Simulation summary

Compound; Space group; Case; Method; Remark; Result
rhombohedral perovskite AlLaO3; -; H_{i}–Vac_{O}; DFT-HSE06; the atom fills the vacancy; net spin moment (charge +1) 0 μB
beta-Ga2O3; C2/m; Ge on Ga's site next to a vacancy of O; DFT-HSE06; -; net spin moment (charge -1) 0 μB
α-quartz GeO2; P3_121, No. 152; Vac_{O}–Vac_{O}; DFT-HSE06; -; "net spin moment (charge 0) 0 μB; net spin moment (charge -1) 1 μB"
monoclinic ZrO2; P21/c; interstitial H next to interstitial O; DFT-HSE06; -; net spin moment (charge +3) 0 μB